Computed values

[r2SCAN molecular dynamics] initially clean Al(111) surface with Cl at a coverage of 7.3 × 10¹⁴ cm⁻², recoil ejection of Cl from the surface, outermost Cl atom with 1 Cl-Al bond to the surface, recoil along the outward surface normal, 0.83 nm² cell, 0 K (remark: this method missed its lab check on differences between elements' cohesive energies): recoil energy threshold = 6.39 eV, threshold recoil energy / frozen-atom removal energy = 1.27
[r2SCAN molecular dynamics] HF-modified H-Si(110) (originally one H on each top Si, 4.8 HF/nm² added), recoil ejection of H from the surface, momentum imparted along the outward normal to H lying 0.05 Å below the uppermost atom and held to the surface by 1 H-Si bond, 1.25 nm² surface cell at 0 K (remark: this method missed its lab check on differences between elements' cohesive energies): recoil energy threshold = 4.22 eV, threshold recoil energy / frozen-atom removal energy = 1.11
[r2SCAN molecular dynamics] initially bare TiN(100), then modified (added Cl: 8.4 per nm²), recoil ejection of TiCl from the surface, kick along the outward normal to the group TiCl as a whole, which has 5 Ti-N bonds to the surface and whose Ti lies 2.21 Å below the highest atom, 0.71 nm² cell at 0 K (remark: not checked against measurements; the threshold for a recoil of one of its atoms alone could be quite different): recoil energy threshold = 10.4 eV, threshold recoil energy / frozen-atom removal energy = 1.32
[r2SCAN molecular dynamics] a-HfO2 with an areal OH density of 6.7 nm⁻², recoil ejection of Hf(OH) from the surface, 1.19 nm² cell, 0 K, initial velocity along the outward normal given to the whole Hf(OH) unit, which is anchored by 5 Hf-O bonds and whose Hf sits 3.64 Å below the top atom (remark: not checked against measurements; it probably comes clear as an ion, and the cost of making it neutral is counted; may be off, as the trajectory didn't conserve energy well; it passes close to another atom; a learned potential made the glass; the threshold for a recoil of one of its atoms alone could be quite different): recoil energy threshold for removal of Hf as HfO(OH)3 = 21.2 eV
[r2SCAN molecular dynamics] clean In0.5Ga0.5As(110) surface, recoil ejection of In from the surface, recoil of an In lying 0.71 Å below the topmost atom (3 In-As bonds to the surface) at 50° to the outward normal, random open azimuth, 1.46 nm² supercell at 0 K (remark: not checked against measurements; may be off, as the trajectory didn't conserve energy well; it passes close to another atom; a weaker kick sends it skimming sideways, and might free it in the end): recoil energy threshold = 9.45 eV, threshold recoil energy / frozen-atom removal energy = 1.78
[r2SCAN molecular dynamics] Si0.5Ge0.5(100)-(2×1), with one H on each dimer atom, then modified (added HCl: 3.3 per nm²), recoil ejection of SiHCl from the surface, kick along the outward normal to the group SiHCl as a whole, which has 2 Si-Ge bonds to the surface and whose Si lies 3.49 Å below the highest atom, 1.22 nm² cell at 0 K (remark: not checked against measurements; may be off, as the trajectory didn't conserve energy well; the threshold for a recoil of one of its atoms alone could be quite different): recoil energy threshold = 5.80 eV, threshold recoil energy / frozen-atom removal energy = 1.44
[r2SCAN molecular dynamics] OH-bearing amorphous InGaZnO4 in reconstructed form, with OH exchanged for Br at 6.9 per nm², recoil ejection of ZnBr from the surface, kick along the outward normal to the group ZnBr as a whole with ligands that it shared with its neighbours, which has 2 Zn-O, 1 Zn-Br, 1 Br-In and 1 Br-Zn bonds to the surface and whose Zn lies 1.66 Å below the highest atom, 1.16 nm² cell at 0 K (remark: not checked against measurements; may be off, as the trajectory didn't conserve energy well; it passes close to another atom; a learned potential made the glass; the threshold for a recoil of one of its atoms alone could be quite different): recoil energy threshold for removal of Zn as ZnBr2 = 4.53 eV
[r2SCAN molecular dynamics] OH,H-passivated GaAs(110) (1 OH per outermost Ga, 1 H per outermost As), recoil ejection of H from the surface, outermost H atom with 1 H-O bond to the surface, recoil along the outward surface normal, 1.35 nm² cell, 0 K (remark: not checked against measurements; a weaker kick sends it skimming sideways, and might free it in the end): recoil energy threshold = 6.03 eV, threshold recoil energy / frozen-atom removal energy = 1.18